Simulation summary

| Formula | Symmetry | System | Theory | Remark | Result |
|---|---|---|---|---|---|
| CdIrF$_6$ | R$\bar{3}$ | - | PBEsol | - | N(E) within ~0.2 eV of E$_F$ 0.859 states/eV per atom; spin polarization ratio near the Fermi energy -97.72 %; VRH shear modulus G 13.53 GPa; Young's modulus E in the Hill approximation 34.24 GPa; elastic tensor component C$_{11}$ 35.39 GPa; elastic tensor component C$_{12}$ 8.62 GPa |
| WPdNi$_2$Ge$_2$ | P4mm | - | r2SCAN+rVV10 | - | N(E) within ~0.2 eV of E$_F$ 0.741 states/eV per atom |
| Ta8Si | I4/mmm | - | MS-B86bl | - | N(E) within ~0.2 eV of E$_F$ 0.877 states/eV per atom |
| TiCo$_3$ | I4/mmm | - | r²SCAN | doubtful | N(E) within ~0.2 eV of E$_F$ 0.821 states/eV per atom; avg. Fermi velocity v$_F$ 2.872 10⁵ m/s; spin polarization ratio near the Fermi energy -65.79 %; VRH shear modulus G 41.93 GPa; Young's modulus E in the Hill approximation 116.8 GPa; elastic tensor component C$_{11}$ 192.3 GPa |
| ZrCrNb$_2$C$_4$ | C2/m | - | PBEsol | - | N(E) within ~0.2 eV of E$_F$ 0.381 states/eV per atom; spin polarization ratio near the Fermi energy 11.70 %; largest local spin magnetic moment μ$_{spin}$ 1.850 μ_B |
| Pt$_3$Cu$_2$Zn$_3$ | Immm | - | PBEsol | - | N(E) within ~0.2 eV of E$_F$ 0.240 states/eV per atom |
| CsTlRuF$_6$ | F$\bar{4}$3m | - | WC | doubtful: the average over energy may be far from the value at the Fermi level itself, and can even change the other way | N(E) within ~0.2 eV of E$_F$ 0.906 states/eV per atom |
| CaAuP | P-6m2 | - | PBEsol | - | N(E) within ~0.2 eV of E$_F$ 0.249 states/eV per atom |
| Mn3CuAl4 | Pmmm | +2.4% biaxial strain in the (001) plane | PBEsol | - | N(E) within ~0.2 eV of E$_F$ 0.881 states/eV per atom; spin polarization ratio near the Fermi energy -45.34 %; largest local spin magnetic moment μ$_{spin}$ 1.928 μ_B; strain energy 13.99 meV atom⁻¹; average in-plane normal stress (+ tensile, − compressive) 7.092 GPa |
| Pd$_2$Cd | C2/m | fixed Pd$_2$In cell | HISS | - | N(E) within ~0.2 eV of E$_F$ 0.213 states/eV per atom |
| KMn$_2$F$_7$ | Cmmm | - | r²SCAN | doubtful | N(E) within ~0.2 eV of E$_F$ 0.072 states/eV per atom |
| Mo$_2$SnC | R3m | - | MS2 | - | N(E) within ~0.2 eV of E$_F$ 0.708 states/eV per atom; avg. Fermi velocity v$_F$ 3.979 10⁵ m/s |
| Ti$_2$S$_2$SeTe | Pm | - | rVV10 | - | N(E) within ~0.2 eV of E$_F$ 0.666 states/eV per atom |
| FeSi$_2$ | I4/mmm | - | HISS | - | N(E) within ~0.2 eV of E$_F$ 0.203 states/eV per atom; spin polarization ratio near the Fermi energy 85.91 %; largest local spin magnetic moment μ$_{spin}$ 2.386 μ_B; energy relative to the Cmce phase 140.5 meV atom⁻¹ |
| NiIn4 | Im-3m | - | TPSS | doubtful | N(E) within ~0.2 eV of E$_F$ 0.545 states/eV per atom |
| HfZr3Sb2As2 | P3m1 | - | r2SCAN-L | doubtful | N(E) within ~0.2 eV of E$_F$ 0.278 states/eV per atom |
| ZnGeP2 | R3m | - | M11-L | - | N(E) within ~0.2 eV of E$_F$ 0.084 states/eV per atom |
| AsTe | Fm-3m | -1% uniaxial strain along [001] | OFR2 | - | N(E) within ~0.2 eV of E$_F$ 0.495 states/eV per atom; avg. Fermi velocity v$_F$ 15.27 10⁵ m/s; strain energy 1.133 meV atom⁻¹; uniaxial stress (+ tensile, − compressive) -1.521 GPa |
| 1T-NiTe2 | P-3m1 | - | HSE12s | - | N(E) within ~0.2 eV of E$_F$ 0.443 states/eV per atom; avg. Fermi velocity v$_F$ 6.047 10⁵ m/s |
| ZrTe2 | P63/mmc | - | LDA | doubtful: the average over energy may be far from the value at the Fermi level itself, and can even change the other way | N(E) within ~0.2 eV of E$_F$ 0.424 states/eV per atom |
| Fe$_2$CoPt$_2$Ni$_3$ | Pmmm | under 16 GPa | r²SCAN | - | N(E) within ~0.2 eV of E$_F$ 0.423 states/eV per atom; spin polarization ratio near the Fermi energy -29.09 %; largest local spin magnetic moment μ$_{spin}$ 3.178 μ_B |
| HfRhGa | P$\bar{6}$2m | - | LDA (VWN) | doubtful | N(E) within ~0.2 eV of E$_F$ 0.613 states/eV per atom |
| Ga$_3$BN$_2$P$_2$ | P3m1 | - | PBEsol | - | N(E) within ~0.2 eV of E$_F$ 0.117 states/eV per atom |
| Fe$_5$Ge$_2$ | C2/m | FM state | vdW-DF-cx | - | N(E) within ~0.2 eV of E$_F$ 0.856 states/eV per atom; spin polarization ratio near the Fermi energy -48.79 %; largest local spin magnetic moment μ$_{spin}$ 2.342 μ_B |